Calculations on substitutional Si on the O site in rhombohedral barium titanate with DD-RSH-CAM (remark: this charge state isn't settled) yield a nearest-neighbour Si–O distance, charge state 0 of 1.72 Å, a Si dopant offset from the lattice site at q = 0 of 0.47 Å, a nearest-neighbour Si–Ti distance, charge state -2 of 2.24 Å and a Si dopant offset from the lattice site at q = -2 of 0.08 Å.